When Y_Ca–H_i in CaF2 (calcium fluoride) (#225) (charge 0) is calculated with r2SCAN, the Bader charge of F (mean over 4 atoms 2.0 Å from the defect's centre) is -0.84 e, the Bader charge of Ca (mean over 2 atoms 3.0 Å from the defect's centre) is 1.69 e, the Bader charge of F (mean over 4 atoms 3.2 Å from the defect's centre) is -0.84 e and the Bader charge of F (mean over 4 atoms 3.4 Å from the defect's centre) is -0.84 e.
When O at an interstitial site of the asymmetric 104° (2 -3 5)/(-1 0 -1) grain boundary in NiSi with the MnP structure (site ranked 19 of 156 from the most stable by a learned potential, 0.79 solute atoms per nm²) is calculated with r2SCAN (remark: not checked against measurements; may depend on the cell's size), the segregation energy from its most stable site in bulk NiSi (negative if bound) is -1.20 eV.
When a single Ni adatom on α-cristobalite SiO2(101) with 2.4 OSiMe3 and 2.4 OH per nm² (unreacted with the surface) is calculated with r²SCAN+rVV10 (remark: this method missed its lab check; may include a change of the surface itself; an atom lies within the surface; rests on an intact structure that is metastable against reacting with the surface), the binding energy against the free atom (positive if bound) is 1.54 eV.
When Si on In's site next to Zn on In's site in bixbyite In2O3 (Ia-3) (charge +1, spin 1/2, on the In site with 6 O at a mean 2.19 Å and the In site with 6 O at a mean 2.19 Å, about C1 symmetry, nucleus: In with 6 O at 2.12 to 2.33 Å, 2.12 Å from the atom with the most spin) is calculated with HSE06 (remark: a lower, rearranged state exists; the isotropic part lacks core polarization), the principal ¹¹⁵In hyperfine value (smallest in size) is -137 MHz, the principal ¹¹⁵In hyperfine value (middle in size) is -137 MHz and the principal ¹¹⁵In hyperfine value (largest in size) is -151 MHz.
We ran r²SCAN+rVV10 on octafluorocyclobutane adsorbed on fluorinated rutile TiO2(110), with 5.2 terminal F and 5.2 bridging F per nm² (coverage 0.87 per nm², intact) (remark: not checked against measurements; depends on the slab's thickness; the surface is metastable, as it has a lower form) and found that its adsorption energy (negative if bound) is -0.45 eV.
We ran r2SCAN on GaN (P63mc) with In on 1.39% of the Ga sites (6.1×10²⁰ cm⁻³) (periodic array of neutral dopants, at the undoped r2SCAN lattice) (remark: not checked against measurements) and found that its mean linear lattice strain if the cell were freed is 0.148 %, its lattice strain along c if the cell were freed is 0.145 %, its lattice strain perpendicular to c if the cell were freed is 0.149 %, its linear lattice strain per dopant density is 2.42 Å³ and its calculated change in the band gap from the dopants' lattice strain alone is -0.030 eV.
When a C atom (bonded to 3 H and O) of intact adsorbed MeOH on bare Pd(111) surface (coverage 0.95 per nm²) is calculated with RPBE ΔSCF on r²SCAN+rVV10 geometries, the core-level C 1s binding energy (from the Fermi level, calibrated to one measured line) is 285.85 eV.
When a gain peak (mostly the O-H stretch of hydrogen-bonded OH bonded to two Hf; the 3rd highest in wavenumber of 3 such) in the infrared difference spectrum (after less before, reacting groups only, field normal to the surface, 20 cm-1 line width) of the step O-H* + TiCl4 → O-TiCl3* + HCl on HfO2(-111) (monoclinic, hydroxylated, terminal OH 2.3/nm², bridging OH 2.3/nm²) (1.3 nm² cell) is calculated with r²SCAN+rVV10 (remark: such values missed their lab check in r2SCAN+rVV10; the product may have lower forms), the harmonic wavenumber is 3071 cm-1.
We ran PBEsol on HSE06 geometries on Li_Al–Zn_Al in wurtzite aluminum nitride (charge -1, spin 1, about Cs symmetry, nucleus: Li with 4 N at 1.92 to 2.23 Å, part of the defect, 2.23 Å from the atom with the most spin) and found that its isotropic ⁷Li hyperfine coupling a is -5.84 MHz, its axial ⁷Li hyperfine coupling b (A∥ = a + 2b) is -1.19 MHz, its quadrupole coupling eQVzz/h of ⁷Li is 0.29 MHz and its net spin on the atom (in its Voronoi cell) is 0.056 electrons.
We ran HSE06 (relaxed in HSE06) on one F atom replacing one O atom in amorphous In-Ga-Zn oxide (In:Ga:Zn atomic ratio 1:1:4) (at an O site originally bonded to Ga at 1.84 Å, Ga at 1.88 Å, Zn at 2.02 Å, Zn at 2.25 Å) (remark: a learned potential made the glass; not checked against measurements; one site in one model; includes a lasting rearrangement of the glass) and found that its Fermi level, counted upwards from the conduction band minimum, at which the ion takes two electrons and parts into a neutral O vacancy and a distant ion (charge +1) is 0.60 eV.
When the Cu-P complex formed by replacing two Mo atoms with one Cu and one P in Mo (molybdenum) (#229) (108-site supercell) is calculated with RPBE on rescaled r²SCAN geometries (remark: the same calculation in r2SCAN missed its lab check on indium's pairs in Cu and Ag), the binding energy (of the most stable configuration found, positive if they attract) is 0.133 eV.
We ran r2SCAN on Mg_Si–O_i in 4H-silicon carbide (4H polytype, charge -2, on the Si site with 4 C at 1.88 to 1.89 Å and the C site with 4 Si at 1.88 to 1.90 Å) (remark: such values missed their lab check) and found that its initial-state Si 2p binding-energy shift from the perfect crystal (one atom 2.8 Å from the defect's centre, the highest in value of 3 sorts there) is -0.91 eV, its initial-state C 1s binding-energy shift from the perfect crystal (one atom 2.8 Å from the defect's centre) is -2.09 eV, its initial-state Si 2p binding-energy shift from the perfect crystal (one atom 2.9 Å from the defect's centre) is -0.86 eV, its initial-state C 1s binding-energy shift from the perfect crystal (one atom 3.1 Å from the defect's centre, the lower in value of 2 sorts there) is -0.89 eV, its initial-state C 1s binding-energy shift from the perfect crystal (one atom 3.1 Å from the defect's centre, the higher in value of 2 sorts there) is -0.78 eV and its initial-state Si 2p binding-energy shift from the perfect crystal (one atom 3.1 Å from the defect's centre) is -1.00 eV.
We ran PBEsol at r²SCAN's lattice on P on O's site in wurtzite ZnO (P63mc) (charge 0, Cs symmetry, local vibrational mode: the 3rd highest of 3, in a phonon gap) (remark: its lab check passed, but had no case like this; may depend on the cell's size and k-points) and found that its harmonic wavenumber is 327 cm-1.
When the etch step (*F)(*O)2(*OH)GaF2 → the surface without it + GaF3(g) (GaF3 leaving; once the site has reacted with 3 HF) on bare β-Ga2O3(010) (1.37 nm² cell) is calculated with r²SCAN+rVV10 (remark: it's only for a move to another site; the saddle may be that of another motion; the surface is metastable, as it has a lower form), the calculated gap of the thin slab with its surface states (at the transition state) is 1.79 eV.
We ran HSE06 on Si on B's site next to a vacancy of N in h-BN (P63/mmc) (at the measured lattice, charge +1, spin 1/2, about C2 symmetry, nucleus: B with 3 N at 1.44 to 1.47 Å, 2.45 Å from the atom with the most spin, mean of 2 alike) (remark: in a test radical the isotropic part was over 25% off the all-electron value) and found that its principal ¹¹B hyperfine value (smallest in size) is 4.96 MHz, its principal ¹¹B hyperfine value (middle in size) is 5.31 MHz, its principal ¹¹B hyperfine value (largest in size) is 8.02 MHz and its core-polarization part of the isotropic ¹¹B hyperfine coupling is -0.69 MHz.
We ran PBEsol on diffusion of interstitial nitrogen in ZB gallium(III) arsenide (path: the lowest for long-range travel, charge -1) (remark: the same calculation in r2SCAN missed its lab check) and found that its migration volume (positive if pressure raises the barrier) is 5.2 Å³, its slope of the migration barrier with tensile biaxial strain in the (001) plane (minimum over orientations) is -45 meV/%, its slope of the migration barrier with tensile biaxial strain in the (001) plane (maximum over orientations) is 16 meV/%, its slope of the migration barrier with tensile strain under uniaxial stress along [110] (minimum over orientations) is -33 meV/% and its slope of the migration barrier with tensile strain under uniaxial stress along [110] (maximum over orientations) is 48 meV/%.